First-principles data

With GGA-PBEsol, we obtain for Ca2Cu2CoO2S2 (I4/mmm) a density of states within about 0.4 eV of the Fermi level of 0.392 states/eV per atom and a spin polarisation near the Fermi level of -73.60 %. With optB88-vdW, we obtain for a Hf-for-Ba substitution in Ba₂Nb₅O₉ (No. 123) (site fraction 1/4) a density of states within about 0.4 eV of the Fermi level of 0.288 states/eV per atom. With GGA-PBEsol, we obtain for a neutral H interstitial in Zr₆RhSb₂ (No. 157) (simulation box of 27 atoms) a density of states within about 0.4 eV of the Fermi level of 0.752 states/eV per atom. Calculations on Ba₈AuAg₃ (No. 166) with r²SCAN yield a density of states within about 0.4 eV of the Fermi level of 1.032 states/eV per atom. With TASK, we obtain for a Pb-for-Si substitution in Sr₂RhCoSi₂ (No. 115) (12.5% Pb-doped) a density of states within about 0.4 eV of the Fermi level of 0.500 states/eV per atom. Calculations on a vanadium-for-Nb substitution in Nb₃In (No. 223) (site fraction 1/24) with HSE yield a density of states within about 0.4 eV of the Fermi level of 1.047 states/eV per atom. Calculations on a neutral Ga-on-Mn antisite in CuMn4GaSe8 (I-4m2) (28-atom cell) with HSE yield a density of states within about 0.4 eV of the Fermi level of 0.267 states/eV per atom, a spin polarisation near the Fermi level of 99.09 %, a net spin moment of the cell of 28 μB and a largest spin moment on one atom of 4.299 μB. Calculations on NbWO₅ (No. 129) with HSE yield a density of states within about 0.4 eV of the Fermi level of 0.247 states/eV per atom. With HSE12, we obtain for fluorite-type PtAl2 (Fm-3m) a density of states within about 0.4 eV of the Fermi level of 0.322 states/eV per atom. With mBEEF, we obtain for Ba substituting for La in La3Pd4 (R-3) (1 in 12) a density of states within about 0.4 eV of the Fermi level of 0.541 states/eV per atom. Calculations on BaMgInGa₃ (No. 156) with SOGGA11 yield a density of states within about 0.4 eV of the Fermi level of 0.501 states/eV per atom and an energy of mixing from BaMgGa4 and BaMgIn4 in the P6/mmm structure of 20.03 meV/atom. Calculations on a neutral Nb vacancy in NbPdCu4 (F-43m) (24-atom cell) with r²SCAN yield a density of states within about 0.4 eV of the Fermi level of 0.453 states/eV per atom.